First-principles data

HSE06 + spin-orbit coupling gives holes in Hf3GeO8 [I-42m] a Seebeck coefficient at 600 K and a carrier concentration of 1e+18 cm⁻³ of 802 μV K⁻¹, a Seebeck coefficient at 600 K and a carrier concentration of 1e+19 cm⁻³ of 604 μV K⁻¹, a Seebeck coefficient at 600 K and a carrier concentration of 1e+20 cm⁻³ of 407 μV K⁻¹ and a Seebeck coefficient at 600 K and a carrier concentration of 1e+21 cm⁻³ of 222 μV K⁻¹.

r2SCAN + spin-orbit coupling gives hole carriers in YBS3 [P21/c, #14] a Seebeck coefficient at 600 K and a carrier concentration of 1e+18 cm⁻³ of 705 μV K⁻¹, a Seebeck coefficient at 600 K and a carrier concentration of 1e+19 cm⁻³ of 507 μV K⁻¹, a Seebeck coefficient at 600 K and a carrier concentration of 1e+20 cm⁻³ of 311 μV K⁻¹ and a Seebeck coefficient at 600 K and a carrier concentration of 1e+21 cm⁻³ of 136 μV K⁻¹.

HSE06 + spin-orbit coupling predicts that conduction electrons in BaSrMgP2 [Cmc21, #36] has a Seebeck coefficient at 600 K and a carrier concentration of 1e+18 cm⁻³ of -541 μV K⁻¹, a Seebeck coefficient at 600 K and a carrier concentration of 1e+19 cm⁻³ of -346 μV K⁻¹, a Seebeck coefficient at 600 K and a carrier concentration of 1e+20 cm⁻³ of -180 μV K⁻¹ and a Seebeck coefficient at 600 K and a carrier concentration of 1e+21 cm⁻³ of -81 μV K⁻¹.

r2SCAN + spin-orbit coupling predicts that holes in ZnMo2O7 [P21] has a Seebeck coefficient at 600 K and a carrier concentration of 1e+18 cm⁻³ of 801 μV K⁻¹, a Seebeck coefficient at 600 K and a carrier concentration of 1e+19 cm⁻³ of 603 μV K⁻¹, a Seebeck coefficient at 600 K and a carrier concentration of 1e+20 cm⁻³ of 405 μV K⁻¹ and a Seebeck coefficient at 600 K and a carrier concentration of 1e+21 cm⁻³ of 211 μV K⁻¹.